DFT results

* MnCuOS (space group #6): DFT-PBEsol average distance from the Mn site to its first coordination shell 2.175 Å